Computed values

crystal  symmetry  system  theory  remark  result
gas-phase reaction TaO(NEtMe)3 → TaO(NEtMe)2 + NEtMe  -  -  a collision-limit estimate on ωB97M-V//PBE0-D3(BJ)  not checked against measurements  log10 of an upper bound on the high-pressure rate constant in s⁻¹ (200 °C) -21.2; log10 of an upper bound on the high-pressure rate constant in s⁻¹ (300 °C) -13.9; log10 of an upper bound on the high-pressure rate constant in s⁻¹ (400 °C) -8.7
MoF6 + AlI3 → MoF5I + AlFI2 (gas-phase ligand exchange)  -  -  PW6B95-D3(BJ)//ωB97X-D3(BJ) (ωB97X-V for some structures)  not checked against measurements  transition-state enthalpy at 298 K (relative to the separated reactants, singlet path, step 1 of 2) -21.5 kJ/mol
amorphous Al2O3 with an unpassivated surface  -  reaction Al* + BCl3(g) → [1 B in Al's place]* + AlCl3(g) at a top Al atom (originally bonded to 3 O), 1.11 nm² cell  RPBE//r2SCAN+rVV10  not checked against measurements; one patch of a glass that a learned potential made  reaction energy of the conversion -1.54 eV
a-SiO2/a-InGaZnO4 interface with a nearby oxygen vacancy  -  3.1 Å into the amorphous InGaZnO4 from interface 2, total charge 0, reaction: the O vacancy + H2 → 2 H on its cations  HISS  one path at one site in one model; an end point may not be fully relaxed; more than one step, with one saddle converged; the path dips below its end; not checked against measurements  reverse barrier 1.20 eV
amorphous SiO2 surface bearing 4.1 OH groups per nm²  -  SiH3Cl adsorbed, 1.45 nm² cell, gas at 10 Pa  transition-state theory on rev-vdW-DF2//r2SCAN+rVV10  not checked against measurements; one patch of a glass that a learned potential made; the slab has a lower form  log10 of the equilibrium fractional coverage by the intact molecule, ignoring reactions (250 °C) -6.8
Sr-doped zinc-blende ZnO (25% of cations replaced)  -  stress-free, one quasi-random Zn36Sr12O48 cell  r2SCAN+rVV10  not checked against measurements  lattice constant a 4.742 Å
clean GaSb(110) surface  -  reaction Zn (adatom) + Ga (top layer) → Zn (top layer) + Ga (adatom) (an adatom's exchange into the top layer), 1.58 nm² cell  rev-vdW-DF2//r2SCAN+rVV10  not checked against measurements  activation barrier 0.80 eV; reverse barrier 0.68 eV
Si(001) 2×1 surface without co-adsorbates  -  reaction AsH* → As* + H* (decomposition of an adsorbed fragment; the group's H moves to a surface Si atom that is two bonds from its site) bridging the two atoms of one dimer (Si and Si), 2.36 nm² cell  transition-state theory on HSE06-D3(BJ)//r2SCAN+rVV10  r2SCAN+rVV10 missed its lab check on barriers; a spin crossing wasn't calculated; the path was followed in a higher electronic state  log10 of the rate constant of crossing the barrier in s⁻¹ (400 °C) 6.1; log10 of the rate constant of crossing the barrier in s⁻¹ (600 °C) 7.7; log10 of the rate constant of crossing the barrier in s⁻¹ (800 °C) 8.6; log10 of the rate constant of crossing the barrier in s⁻¹ (1000 °C) 9.3
HZO  Pc, No. 7  complex of a vacant O site and an Al substitutional on Hf (Va_O–Al_Hf), an ordered alloy, in its lowest form at each charge  hybrid DFT (HSE06)  the supercell may bias an open shell's anisotropy; not checked against measurements  change in formation energy at a hydrostatic volume change of -1.5% (charge 0) -154 meV; change in formation energy at a hydrostatic volume change of +1.5% (charge 0) 129 meV; change in formation energy at -2% biaxial strain in the (001) plane (charge 0) -245 meV; change in formation energy at +2% biaxial strain in the (001) plane (charge 0) 58 meV; change in formation energy at -1% strain under uniaxial stress along [100] (charge 0) -15 meV; change in formation energy at +1% strain under uniaxial stress along [100] (charge 0) -6 meV
gaseous SiBr  -  name: bromosilylidyne radical  r2SCAN-D4//ωB97X-D3(BJ)  not checked against measurements  vertical ionization energy 7.52 eV; vertical electron affinity 1.30 eV; adiabatic electron affinity 1.47 eV; anion vertical detachment energy 1.62 eV
gas-phase ion-pair formation e⁻ + AuMe(CO) → Au(CO)⁺ + CH3⁻ + e⁻  -  -  CCSD(T)//ωB97X-D3(BJ)  not checked against measurements  thermochemical threshold energy at 0 K 10.97 eV
amorphous Si3N4 with 4.3 NH2 and 4.3 NH per nm²  -  reaction N-H* + Hf(MeCp)2Me(OMe) → N-Hf(MeCp)2(OMe)* + CH4 (Hf(MeCp)2Me(OMe) = methoxo(methyl)bis(methylcyclopentadienyl)hafnium) at a full inhibitor layer of acetic acid (bound by AcOH + NH2* → C2H3O2* + NH3; 4.3 per nm²), 1.16 nm² cell, gas at 10 Pa  transition-state theory on rev-vdW-DF2//r2SCAN+rVV10  not checked against measurements; a spectator ligand has slipped on or left its metal; its edge-sharing tetrahedra may be unusually reactive; one patch of a glass that a learned potential made; the slab has a lower form; with estimated vibrations  log10 of the net rate per site in s⁻¹, ignoring competing reactions (150 °C) -28.1; log10 of the net rate per site in s⁻¹, ignoring competing reactions (250 °C) -23.6; log10 of the net rate per site in s⁻¹, ignoring competing reactions (350 °C) -20.6
zirconium trialuminide  I4/mmm, No. 139  Ti substitutional on Zr (Ti_Zr), D023 structure  DFT (r2SCAN)  not checked against measurements  formation energy relative to that of Ti's most stable site (extreme Al-rich limit, where a native defect costs no energy) 0.00 eV; formation energy relative to that of Ti's most stable site (extreme Zr-rich limit, where a native defect costs no energy) 0.76 eV; formation energy relative to that of Ti's most stable site (chemical potentials midway between their two extremes) 0.00 eV
hexagonal gallium nitride  -  Zn substitutional on Ga (Zn_Ga), charge 0, spin 1/2, about Cs symmetry, nucleus: Ga with 4 N at 1.93 to 1.95 Å, 1.95 Å from the atom with the most spin  hybrid DFT (HSE06)  the isotropic part lacks core polarization  principal ⁶⁹Ga hyperfine value (smallest in size) -82.9 MHz; principal ⁶⁹Ga hyperfine value (middle in size) -86.5 MHz; principal ⁶⁹Ga hyperfine value (largest in size) -86.9 MHz
the gas-phase dissociative ionization e⁻ + CH2ClBr → CH2Br + Cl⁺ + 2 e⁻  -  -  ωB97M-V//ωB97X-D3(BJ)  -  thermochemical threshold energy at 0 K 16.39 eV
O-vacancy defect in an a-Ga-Zn-O film composition of Ga:Zn = 5:1 (atomic)  -  mean over sites  hybrid DFT (HSE06)  a learned potential made the glass; not checked against measurements  lowest single-hop barrier (charge +2, the vacancy moves) 0.74 eV